{"formula": "InP (111)A (clean, 2x2 reconstruction)", "case": "reaction CCl4(g) → CCl3* + Cl* (dissociative adsorption; CCl3 goes to the P atom and Cl to the In atom) at two bonded surface atoms (bare In and bare P), surface cell area 1.80 nm²", "xc": "transition-state theory on r²SCAN+rVV10", "remark": "this method missed its lab check on barriers", "log10 of the rate of crossing the barrier in s⁻¹ (from the gas at 1 Torr, per free site, 400 °C)": 2.2, "log10 of the rate of crossing the barrier in s⁻¹ (from the gas at 1 Torr, per free site, 550 °C)": 2.4, "log10 of the rate of crossing the barrier in s⁻¹ (from the gas at 1 Torr, per free site, 700 °C)": 2.5, "log10 of the rate constant of crossing the barrier in s⁻¹ (from the adsorbed state, 400 °C)": 9.5, "log10 of the rate constant of crossing the barrier in s⁻¹ (from the adsorbed state, 550 °C)": 10.2, "log10 of the rate constant of crossing the barrier in s⁻¹ (from the adsorbed state, 700 °C)": 10.6}